When AuSnSb (space group P3m1) (at 1.5 GPa) is calculated with DFT-r2SCAN, the change in volume is -2.213 %. When F (space group R-3m, #166) (at 3 GPa) is calculated with r2SCAN+D3(BJ) (remark: doubtful), the change in volume is -18.50 %.